First-principles data

## an O vacancy with added H near the interface of amorphous HfO2 on amorphous Al2O3, 0.1 Å into the amorphous Al2O3 from interface 1
DFT-HSE06 results
remark: one site in one model; a lower structure may be missing; the passivant doesn't stay bonded at the defect; binding against interstitial H probably comes from the glass's unlike sites, not an attraction; its depth differs with its charge; not checked against measurements
H binding energy relative to interstitial H 4.6 Å into a-Al2O3, positive if bound, E_F at midgap of a-HfO2: 0.47 eV

## amorphous MgAl2O4, reaction Al-O + HF → Al-F + H-O of one molecule with one Al-O bond, at one 1.77 Å bond picked as typical, with the attacked Al bonded to 4 O, and the leaving O to 1 Al and 3 Mg at angles of 104°, 115° and 128° to the bond
PBE0-D3(BJ) on r2SCAN+rVV10 geometries results
remark: the same calculation in r2SCAN+rVV10 missed its lab check on reaction energies; a learned potential made the glass; other bonds change too; the search is unsure in glasses with a metal; the molecule falls apart with no barrier; the attacked bond doesn't fully break
ΔE_rxn (vs. free molecule + empty glass, negative = favourable): -0.31 eV

## amorphous indium gallium zinc oxide with an atomic ratio of In:Ga:Zn = 2:3:1, O atom (neighbours Ga at 1.85 Å (which has 4 O), In at 2.09 Å (5 O), In at 2.14 Å (5 O)), no defects, quench #7, broadening = 1 eV, energy calibrated to expt. ZnO peak
r2SCAN with half a core hole results
remark: not checked against measurements; a learned potential made the glass
maximum cross-section σ_max of the 1st of 6 O K-edge absorption peaks: 0.93 Mb
absolute height of the 2nd of 6 peaks in the oxygen K-edge absorption spectrum: 0.83 Mb
O K-edge XANES intensity at the top of peak 3 of 6 (as a cross section): 0.75 Mb
oxygen K-edge X-ray absorption cross section at peak 4 of 6: 0.89 Mb
oxygen K-edge X-ray absorption cross section at peak 5 of 6: 0.54 Mb
oxygen K-edge X-ray absorption cross section at peak 6 of 6: 0.48 Mb

## individual Sb atom on the (100) surface of Mo
DFT-PBEsol results
energy change upon incorporation by exchange with a surface atom: 1.102 eV

## RhCl(PF3)2 on B-precovered Rh(211) (11.2 B/nm²), A = 1.78 nm²
rev-vdW-DF2 results
remark: this method missed its lab check on clean surfaces; the surface itself rearranges; a bond is so stretched that an adsorbate may be little more than its pieces; it may split as it lands
E_ad (negative = bound): -4.08 eV

## cubic BN (F-43m) with Ge on 6.25% of the N sites (5.3×10²¹ cm⁻³), periodic array of neutral dopants, at the undoped r2SCAN lattice, site symmetry -43m, no spin-orbit coupling
DFT-r2SCAN results
remark: not checked against measurements; another form is close in energy, and other methods may prefer it; its carriers are neither clearly free nor bound
ΔE_CBM (doped minus undoped, host cores aligned): 0.098 eV
spectral weight retained by the conduction band edge: 93 %
atom-projected weight of Ge at the conduction band edge E_C: 7.8 %
minority-spin CBM minus majority-spin CBM: 0.060 eV

## a single Sn adatom at a close-packed step of W(110)
r2SCAN+rVV10 results
remark: this method missed its lab check on metal adatoms; the slab's magnetism may be an artefact
E_ads(step foot) relative to the gas-phase atom (negative = exothermic): -5.416 eV

## monoclinic HfO2(-111), hydroxylated with 2.3 nm⁻² terminal OH, 2.3 nm⁻² bridging OH and 2.3 nm⁻² H2O, reaction O-H* + InMe3 → O-InMe2* + CH4 (first ligand exchange), surface supercell of 1.31 nm²
rev-vdW-DF2//r2SCAN+rVV10 results
remark: not checked against measurements
E_rxn (separated products vs. separated reactants): -1.97 eV
reaction energy ΔE, separated reactants → adsorbed products (before desorption): -2.13 eV
desorption energy of the gaseous product: 0.16 eV